We ran DFT (r2SCAN) on TiCr3Al2C2 [P3m1] and found that its computed band gap is 0.00 eV.
We ran DFT (r2SCAN) on Y2Sc3Rh2 [C2/c] and found that its computed band gap is 0.00 eV.
We ran r2SCANh on Bi2TeO6 [P2_1/c] and found that its computed band gap is 3.06 eV.
When Sr2SiO3Cl2 [I4/m] is calculated with DFT (r2SCAN), the computed band gap is 5.88 eV.